ordered HfS0.5Se1.5 (P3m1), point defect P_S, substituted fraction x = 1/4; r²SCAN+D3(BJ); unit-cell edge length a: 3.715 Å; unit cell dimension c: 12.08 Å; doped-site bond distance d_avg, averaged over the 3 nearest neighbours: 2.539 Å; ΔV_atom/V_atom: -1.291 %
CoNi2Si6 (P-3m1); PBE (remark: doubtful: it includes the strain energy of another functional's geometry); formation enthalpy: -0.38 eV atom⁻¹
ordered Na0.5Li0.5H2N(010) surface (Fdd2), film thickness 8.4 Å; PBE; EA: 1.54 eV
LiBC5 (Amm2); RPBE (remark: doubtful: it includes the strain energy of another functional's geometry); formation enthalpy: -0.27 eV atom⁻¹
magnesium antimonide (Mg3Sb2) (P-3m1), point defect V_Sb[0], cell size N_atoms = 45; r2SCAN; mean radial displacement of the defect's first coordination shell (positive outward): -0.066 Å; max. displacement of host atoms: 0.377 Å
Na6SnWO8 (P2), neutral Na vacancy (site 2 of 6), 32-atom cell; LDA; total spin moment m_s of the cell: 1 μ_B; largest local spin magnetic moment μ_spin: 0.223 μ_B
orthorhombic tridymite (silica) (C222_1), (110) surface, film thickness 13.2 Å; HSE06@PBE; ionisation energy: 7.89 eV; vs experiment: SiO2 (amorphous): ionisation energy = 9.4 eV
wurtzite indium arsenide(10-10) surface (P6_3mc), film thickness 11.3 Å; HSE06; ionisation energy: 5.24 eV; vs experiment: InAs (F-43m): ionisation energy = 5.42 eV